{"compound": "hydrolytic cleavage of the titanium–oxygen bond of the TiO₂ model compound Ti(OH)₂F-OTi(OH)₃ by H2O in an aqueous medium", "system": "model with 3 extra explicit waters, bond hydrolysis in pure water", "method": "ωB97M-V/SMD//B3LYP-D4", "remark": "this method missed its lab check; the change with temperature is unreliable; the metal has fewer neighbors than in many solids, so may react far more easily than its film; the metal may hold too few waters; ωB97M-V's barriers on metals are below measured ones; forms with a further bridge, which can be much lower, were left out", "Gibbs energy barrier at 80 °C (largest rise from the reactants or any minimum reached first) [kJ/mol]": 50.5, "log10 of the Eyring rate per bond in s⁻¹ (80 °C, in pure water)": 5.4, "Gibbs energy barrier at 160 °C (largest rise from the reactants or any minimum reached first) [kJ/mol]": 66.6, "log10 of the Eyring rate per bond in s⁻¹ (160 °C, in pure water)": 4.9}
{"compound": "cassiterite (SnO₂)", "system": "vacancy on O's site, defects of charge +2 at 1×10²⁰ cm⁻³, 300 K, single-mode relaxation time approximation, no scattering by free electrons or holes", "method": "r2SCAN + T-matrix and Boltzmann transport", "remark": "this method missed its lab check on dopants that give free carriers; the defect's scattering is probably a little low; a lower structure may have been missed; this charge state may not be the stable one", "phonon frequency (below which 50% of the heat is carried) [THz]": 2.6, "phonon mean free path (below which 50% of the heat is carried) [nm]": 64}
{"compound": "solution-phase reaction Si(OH)₃(NHCH₃) + HF → CH₃(NH₂) + SiF(OH)₃ (solvent: water)", "system": "in pure water, 1 M undissociated molecules, continuum solvation only", "method": "PBE0-D3(BJ)/SMD//B3LYP-D4", "remark": "checked against only a few measurements; the continuum hydrates HF too weakly", "Gibbs energy of reaction at 25 °C [kJ/mol]": -81.9}
{"compound": "pair of neutral Tc and Tl atoms in vacuum", "system": "lowest electronic state found, classical scattering, repulsive part of the potential, Tc projectile on a stationary Tl target, lab-frame energy", "method": "scalar-relativistic r2SCAN", "remark": "not checked against measurements", "nuclear stopping cross section (at 148 eV) [eV Å²]": 365, "nuclear stopping cross section (at 444 eV) [eV Å²]": 701, "nuclear stopping cross section (at 1479 eV) [eV Å²]": 1350, "nuclear stopping cross section (at 4437 eV) [eV Å²]": 2270}
{"compound": "atomic F adsorbate on the CoSi₂(111) surface with Si termination", "method": "optB88-vdW//rev-vdW-DF2", "remark": "the same calculation in rev-vdW-DF2 missed its lab check", "adsorption energy (negative if bound) [eV]": -4.96, "formation energy (against HF(g) and H2(g)) [eV]": -1.17}
{"compound": "amorphous mixed oxide of indium, gallium and zinc in the atomic proportions 1:4:1", "system": "In atom (neighbours O at 2.13, 2.14, 2.15 and 2.20 Å; nearest metal Ga at 3.12 Å; 1.36 Å from the defect) at an O vacancy (charge +1; the missing O was bonded to 1 In and 2 Ga; nearest metals In at 1.4 Å, Ga at 1.8 Å, Ga at 3.2 Å, Ga at 3.3 Å and Ga at 3.4 Å)", "method": "r2SCAN", "remark": "a learned potential made the glass; this form is never the stable one in HSE06", "net s spin on the atom (in its PAW sphere) [electrons]": 0.064, "net p spin on the atom (in its PAW sphere) [electrons]": 0.053, "net d spin on the atom (in its PAW sphere) [electrons]": 0.012}
{"compound": "an isolated pair of neutral Mn and Y atoms", "system": "lowest electronic state found", "method": "scalar-relativistic r2SCAN", "highest occupied orbital energy (0.25 Å apart) [eV]": -4.53, "highest occupied orbital energy (0.3 Å apart) [eV]": -5.00, "highest occupied orbital energy (0.35 Å apart) [eV]": -5.08, "highest occupied orbital energy (0.4 Å apart) [eV]": -4.72, "highest occupied orbital energy (0.45 Å apart) [eV]": -4.54, "highest occupied orbital energy (0.5 Å apart) [eV]": -2.92}
{"compound": "N-adatom 2×2 surface of AlN(0001), covered with H", "system": "reaction Mg(C5H5)2(g) + H* → MgC5H5* + C5H6(g) (exchange with a surface group; the molecule's C atom bonds to the surface group's H atom, and the rest of the molecule stays on the surface) at a surface N adatom, periodic surface cell, 1.00 nm²", "method": "rev-vdW-DF2//r2SCAN+rVV10", "remark": "not checked against measurements", "reaction energy (from the separated reactants to the separated products) [eV]": 0.48, "reaction energy (from the separated reactants to the adsorbed products, before desorption) [eV]": -0.06, "desorption energy of the gaseous product [eV]": 0.55}
{"compound": "Si(111) with a single hydrogen atom chemisorbed on each first-layer silicon atom", "system": "etch step (*Si)GeH2(OH) + HCl(g) → *SiH + GeH2Cl(OH)(g) (HCl breaking the last Ge-Si back bond), supercell cross-section 1.15 nm²", "method": "HSE06-D3(BJ)//r2SCAN+rVV10", "remark": "not checked against measurements", "adsorption energy before reaction (negative if bound) [eV]": -0.44, "reaction energy (from the separated reactants to the separated products) [eV]": -0.19, "reaction energy (from the separated reactants to the adsorbed products, before desorption) [eV]": -0.49, "desorption energy of the gaseous product [eV]": 0.31}
{"compound": "adlayer of acac on Si-terminated MnP-type RhSi(011) (axes b < a < c)", "system": "1.58 nm² cell, acac: acetylacetonate", "method": "rev-vdW-DF2", "work function (0.6 per nm²) [eV]": 4.00, "mean Bader charge per adsorbate (0.6 per nm²) [e]": -0.99, "work function (1.3 per nm²) [eV]": 4.00, "mean Bader charge per adsorbate (1.3 per nm²) [e]": -1.23, "work function (1.9 per nm²) [eV]": 3.69, "mean Bader charge per adsorbate (1.9 per nm²) [e]": -1.23}
{"compound": "amorphous Si₃N₄ with surface densities of 4.3 NH₂ and 4.3 NH per nm²", "system": "reaction Ru(C6H6)(chd) → Ru(C6H6)* + chd (Ru(C6H6)(chd) = (benzene)(1,3-cyclohexadiene)ruthenium) at a full inhibitor layer of acetylacetone (enol) (bound by Hacac + NH2* → C5H7O2* + NH3; 3.4 per nm²), less one molecule per cell,, simulation cell cross-section 1.16 nm²", "method": "rev-vdW-DF2//r2SCAN+rVV10", "remark": "not checked against measurements; a spectator ligand has slipped on or left its metal; its edge-sharing tetrahedra may be unusually reactive; one patch of a glass that a learned potential made; the slab has a lower form", "reaction energy (from the separated reactants to the separated products) [eV]": 2.96}
{"compound": "•N≡Ga3 center near the interface of Al₂SiO₅ on GaN(0001)", "system": "at a depth of 1.2 Å in GaN, measured from interface 2 between its N face (0001̄) and Al₂SiO₅", "method": "HSE06", "remark": "one site in one model; this method failed its lab check on Si and SiC", "effective correlation energy U (charge 0) [eV]": 0.84}
{"compound": "CrB-type YSi", "space_group": "Cmcm", "system": "single-crystalline, (111) top surface, I ∥ [11̄0], specularity parameter p = 0 at all surfaces", "method": "r2SCAN + a Boltzmann size-effect model", "remark": "not checked against measurements; its bulk resistivity comes from a calculation that missed its lab check", "thin-film resistivity at 295 K (5 nm thick) [μΩ cm]": 90.4, "thin-film resistivity at 295 K (10 nm thick) [μΩ cm]": 66.5, "thin-film resistivity at 295 K (20 nm thick) [μΩ cm]": 54.1}
{"compound": "amorphous mixed oxide of indium, gallium and zinc in the atomic proportions 3:1:1", "system": "O atom (bonded to 4 In and 1 Zn at 2.24 to 2.38 Å), defect-free quenched configuration #3", "method": "r2SCAN", "remark": "such values missed their lab check; a learned potential made the glass", "quadrupole coupling C_Q of ¹⁷O [MHz]": -2.93, "field-gradient asymmetry η": 0.41}
{"compound": "MgF₂ surface with (110) orientation", "system": "ligand transfer F* + BCl3 → Cl* + BFCl2, which hands Cl to a top Mg atom (originally bonded to 5 F), 1.58 nm^2 surface supercell", "method": "r2SCAN+rVV10", "remark": "the ligand ends on another atom", "Cl-Mg distance in the product between the atoms that were meant to bond [Å]": 3.78}
{"compound": "amorphous mixed oxide of indium, gallium and zinc in the atomic proportions 2:1:1", "system": "In atom (bonded to 6 O; 2.70 Å from the defect) at interstitial H (charge +1; as a hydroxyl; nearest metals In at 2.7 Å, In at 2.7 Å, In at 2.8 Å, In at 3.2 Å and Ga at 3.4 Å)", "method": "LAK on r2SCAN geometries", "remark": "such values missed their lab check, which had only other elements; a learned potential made the glass", "quadrupole coupling C_Q of ¹¹⁵In [MHz]": 140}
{"compound": "polar orthorhombic (Pca21) Hf0.5Zr0.5O2 with Ca on 3.12% of the cation sites and compensating vacancies on 1.56% of the O sites", "system": "(001) film at +2% biaxial strain, one quasi-random Zr16Hf15CaO63 cell, uniform polarization reversal with the polar and spacer layers swapping roles", "method": "r2SCAN+rVV10", "remark": "this method missed its lab check; the path passes a structure below both polar states; real films switch at far lower fields", "intrinsic coercive field from the path's steepest slope (forward) [MV/cm]": 23.9, "intrinsic coercive field from the path's steepest slope (backward) [MV/cm]": 25.3}
{"compound": "CuAu-I GaAlAs₂", "system": "Sb-on-Ga substitution (Sb_{Ga}), ordered structure, atoms exchanged with the bulk elements", "method": "HSE06", "remark": "not checked against measurements", "formation energy with Fermi level in mid gap [eV]": 2.52, "most stable charge with Fermi level in mid gap [e]": 1, "formation energy with Fermi level at valence band top (charge +2) [eV]": 0.76, "formation energy with Fermi level at valence band top (charge +1) [eV]": 1.60, "formation energy with Fermi level at valence band top (charge 0) [eV]": 2.80}
{"compound": "bare, unpassivated NiSi(010) (space group No. 62, Pnma setting, b shortest)", "system": "Cl atom (bonded to Si of the surface; one of 2 alike) of reacted SOCl2 (split into OS (on Ni and Si) and 2 × Cl (on Si)), areal coverage of 0.89 per square nanometer", "method": "RPBE ΔSCF on r2SCAN+rVV10 geometries", "remark": "its lab check passed, but had no case like this; the thin slab distorts; the surface is metastable, as it has a lower form; other products may be lower", "core-level Cl 2p3/2 binding energy (from the Fermi level, calibrated to one measured line) [eV]": 198.44}
{"compound": "amorphous InGaZnO4", "system": "Ga atom (bonded to 6 O; 3.91 Å from the defect) at an O vacancy holding one H (charge +1; as H on metal; the missing O was bonded to 3 In and 1 Ga; nearest metals In at 1.9 Å, In at 2.1 Å, Ga at 2.4 Å, In at 2.4 Å and Ga at 3.3 Å)", "method": "LAK on r2SCAN geometries", "remark": "such values missed their lab check; a learned potential made the glass; includes a lasting rearrangement of the glass", "quadrupole coupling C_Q of ⁷¹Ga [MHz]": 20.8}
{"compound": "clean Ru(0001)", "system": "reaction HfCl4 → HfCl3* + Cl* at a full inhibitor layer of hexafluoroacetylacetone (enol) (bound by Hhfac → C5HO2F6* + ½ H2; 2.5 per nm²), simulation cell cross-section 1.57 nm²", "method": "optB88-vdW//r2SCAN+rVV10", "remark": "not checked against measurements; the inhibitors move aside, over an unknown barrier", "reaction energy (from the separated reactants to the adsorbed products) [eV]": -0.49}
{"compound": "antipolar orthorhombic (Pbca) Hf₀.₅Zr₀.₅O₂ doped with 18.8 cat.% Al, charge-compensated by oxygen vacancies on 4.69% of the O sites", "system": "stress-free, Hf₁₃Zr₁₃Al₆O₆₁ SQS supercell, one configuration", "method": "r2SCAN+rVV10", "remark": "not checked against measurements", "shortest edge of the pseudocubic cell [Å]": 4.994, "middle edge of the pseudocubic cell [Å]": 5.016, "longest edge of the pseudocubic cell [Å]": 5.147}
{"compound": "Al₂O₃ (amorphous)", "system": "reaction Al-O + H2 → Al-H + H-O of one molecule with one Al-O bond, lowest value found among bonds of this type", "method": "r2SCAN on r2SCAN+rVV10 geometries", "remark": "barely checked against measurements; a learned potential made the glass; probably about 0.2 eV too low, to judge by coupled cluster on molecules; the search is unsure in glasses with a metal; includes a lasting rearrangement of the glass", "transition-state energy (relative to the free gas and the empty glass) [eV]": 0.66}
{"compound": "reaction Al(CH3CH(CH2)CH3)2(N(CH3)2)* → Al(CH3CH(CH2)CH3)(N(CH3)2)* + CH3CH(CH2)CH3* on Al-terminated Al3Ti(110)", "method": "harmonic transition-state theory on r2SCAN+rVV10//rev-vdW-DF2", "remark": "the same calculation in rev-vdW-DF2 missed its lab check on barriers", "log10 of the forward rate constant in s⁻¹ (200 °C)": 11.5, "log10 of the forward rate constant in s⁻¹ (300 °C)": 11.6, "log10 of the forward rate constant in s⁻¹ (400 °C)": 11.7, "log10 of the backward rate constant in s⁻¹ (300 °C, per site at unit coverages)": 8.0, "log10 of the reaction probability per collision from the gas (300 °C)": 0.0}
{"compound": "subsurface F_i beneath Al/Rh-terminated RhAl(110)", "system": "1.3 F/nm², most stable site at a depth of 2.15–4.3 Å", "method": "r2SCAN+rVV10 on rescaled rev-vdW-DF2 geometries", "remark": "the same calculation in rev-vdW-DF2 missed its lab check on pure metals", "absorption energy (F taken from gaseous HF minus ½ H2, negative if exothermic) [eV]": 3.78}
{"compound": "wurtzite-structure Al₀.₇₅Sc₀.₂₅N with 8.33% of its cation sites occupied by B", "system": "stress-free, one Al₃₂Sc₁₂B₄N₄₈ SQS, homogeneous ferroelectric reversal along the path through the layered-hexagonal nonpolar reference", "method": "LDA", "remark": "not checked against measurements", "switching barrier [meV per formula unit]": 123.5, "energy of the reversed state relative to the start, with the dopants left in place [meV per formula unit]": 3.6}
{"compound": "unsupported ultrathin film of alpha-phase Ga₂O₃ (corundum, R3̄c) consisting of 7 cation layers parallel to (011̄2)", "system": "pristine surface, indexed using lattice parameters 5.0, 5.0 and 13.4 Å", "method": "r2SCAN+rVV10", "remark": "not checked against measurements", "spacing between cation layers 1 and 2 (counted from the face with the higher vacuum level) [Å]": 1.944, "spacing between cation layers 2 and 3 (counted from the face with the higher vacuum level) [Å]": 1.555, "spacing between cation layers 3 and 4 (counted from the face with the higher vacuum level) [Å]": 2.094, "spacing between cation layers 4 and 5 (counted from the face with the higher vacuum level) [Å]": 1.514, "spacing between cation layers 5 and 6 (counted from the face with the higher vacuum level) [Å]": 2.168, "spacing between cation layers 6 and 7 (counted from the face with the higher vacuum level) [Å]": 1.376}
{"compound": "Zr-substituted InGaZnO₄ (R3m, 25% of the Zn sublattice, 3.1×10²¹ cm⁻³)", "system": "ordered uncharged dopants in a crystal with separate gallium and zinc layers, r2SCAN-optimized lattice of the undoped material, spin-orbit effects ignored", "method": "LAK on r2SCAN geometries", "remark": "the same calculation in HSE06 missed its lab check", "rise of the absorption edge (undoped host with as many electrons in rigid bands) [eV]": 2.670, "optical effective mass (undoped host with as many electrons in rigid bands) [m_e]": 0.780, "unscreened plasma energy (undoped host with as many electrons in rigid bands) [eV]": 3.29}
{"compound": "cubic W", "space_group": "Im3̄m", "system": "jump of one solute In atom into a neighboring W vacancy, migration path of 2.74 Å, initial-to-final site vector (0.5, 0.5, 0.5) in crystal coordinates", "method": "RPBE", "remark": "not checked against measurements", "energy barrier [eV]": 0.39}
{"compound": "bare, unpassivated (110) NiAl", "system": "surface Ni atom (bonded to 6 Al and 4 Ni, and to I of the adsorbate; 0.2 Å below the adsorbate-free surface's top heavy atom; one of 6 alike) beside reacted SiI4 (split into Si (on Al and Ni) and 4 × I (on Al and Ni)), areal coverage of 1.08 per square nanometer", "method": "r2SCAN on r2SCAN+rVV10 geometries", "remark": "other products may be lower", "Bader charge of Ni (ground state) [e]": -1.60, "Bader charge of Ni (with the core hole, counting its charge) [e]": -0.79, "range of the initial-state Ni 2p3/2 shifts over the like atoms (highest less lowest) [eV]": 0.09}
{"compound": "the reaction HCOOH* → COOH* + H* on Rh(111) precovered with 3.0 CH2CHCH2 per nm²", "system": "1.01 nm² cell", "method": "r2SCAN+rVV10//rev-vdW-DF2", "remark": "the same calculation in rev-vdW-DF2 missed its lab check on clean surfaces' barriers; the slab's lower magnetic state isn't used; the clean surface's value is doubtful", "energy of the transition state less that on the clean surface, both relative to the gas [eV]": -0.03}
{"compound": "bulk ZrF₄ crystal", "space_group": "C2/c", "system": "etch reaction ZrF4(s) + 2 NH3(g) → ZrF2(NH2)2(g) + 2 HF(g)", "method": "ωB97M-V//r2SCAN+rVV10", "remark": "only r2SCAN+rVV10 has a lab check's verdict", "overall reaction energy per atom removed [eV]": 5.09}